r²SCAN+rVV10 gives SnPo [P6$_3$/mmc, No. 194] a density of 7.94 g/cm^3, a ΔE vs. competing phases of 53 meV/atom, a cohesive energy (E$_{coh}$) of 3.05 eV/atom and a total density of states (TDOS) at E$_F$ of 0.22 per eV per atom.

DFT-r2SCAN predicts that TiSi$_5$O$_{12}$ [C2, No. 5] has a density of 2.63 g/cm^3, a ΔE vs. competing phases of 32 meV/atom and a cohesive energy (E$_{coh}$) of 6.49 eV/atom.

DFT-r2SCAN gives TaNb5Sn2 [P42/mcm] a density of 9.84 g/cm^3, a ΔE vs. competing phases of -1 meV/atom, a cohesive energy (E$_{coh}$) of 6.04 eV/atom and a total density of states (TDOS) at E$_F$ of 1.16 per eV per atom.

DFT-r2SCAN gives half-Heusler PtHfGe a density of 12.87 g/cm^3, a ΔE vs. competing phases of -245 meV/atom and a cohesive energy (E$_{coh}$) of 6.41 eV/atom.